Simulation summary

At the PBE level, Sr$_{2}$ZrTiO$_{6}$ (P4/mmm, tetragonal) (remark: doubtful: it includes the strain energy of another functional's geometry) shows a heat of formation of -3.18 eV atom⁻¹.